1. SiC (space group P63mc), slip by 1/3[2-1-10] on the (0001) plane, 4H, shuffle-set plane, εzz = −3% (z along the plane normal, tension positive), enthalpy at the corresponding fixed σzz: HSE06 on r²SCAN geometries (remark: not checked against measurements) unstable SFE with out-of-plane relaxation only 4500 mJ/m²
2. ZnSe (space group F-43m), slip by 1/2[110] on (001), between atomic planes 1.42 Å apart: PBEsol on r²SCAN geometries (remark: not checked against measurements) unstable SFE with out-of-plane relaxation only 1610 mJ/m²
3. AlN (space group P63mc), slip by 1/3[1-100] on the (0001) plane, glide set, 3% normal compression of the slip plane, enthalpy-type fault energy at the fixed normal stress this strain produces: PBEsol on r²SCAN geometries (remark: not checked against measurements) unstable SFE with out-of-plane relaxation only 2676 mJ/m², generalised stacking fault energy at complete slip, with relaxation restricted to the normal direction 298 mJ/m²
4. NbAs (space group I41md), [100](010) slip, interlayer distance across the slip plane: 1.73 Å: r²SCAN (remark: not checked against measurements) unstable SFE with out-of-plane relaxation only 2295 mJ/m², normalized displacement at the GSFE curve maximum, with atoms relaxed only normal to the fault plane 0.5, ideal shear strength (atoms relaxed only normal to the slip plane) 23.74 GPa